Relaxed structures from a DFT study of the aqueous cleavage of the Si-O bond of SiF3-OSi(OH)3 (a cluster model of SiO2) by HF with H3PO4; 3 further explicit waters, its parts already together

They can include metastable forms and fragments. Learned potentials proposed many of the starting structures.

An intermediate (4 F, 13 H, 11 O, 1 P and 2 Si atoms, singlet), relaxed in B3LYP-D4 in a continuum of water:
31
pbc="F F F"
O -3.096 -1.33 -0.644
Si -1.938 -0.354 -0.075
O -1.9 -0.227 1.558
O -2.068 1.133 -0.691
O -0.495 -1.034 -0.588
Si 0.694 -2.214 0.287
F 1.843 -3.183 0.986
F 0.456 -3.258 -0.988
F 0.901 -1.02 1.489
F -0.606 -2.821 1.145
O 1.04 3.688 2.281
P 0.498 2.342 1.682
O 0.129 2.385 0.239
O 1.711 1.4 1.996
O -0.713 1.945 2.601
O 1.713 0.995 -1.538
O 2.006 -1.356 -0.689
O -0.104 -0.602 -3.073
H -4.032 -1.119 -0.505
H -1.657 -1.016 2.073
H -1.34 1.752 -0.427
H -1.233 1.152 2.284
H -0.912 -0.373 -3.56
H 1.117 0.775 -2.279
H 1.533 0.447 1.776
H 1.909 -0.353 -0.981
H 1.161 1.527 -0.915
H -0.331 -0.922 -1.602
H 2.911 -1.498 -0.367
H 0.295 -1.342 -3.56
H 0.507 4.48 2.088
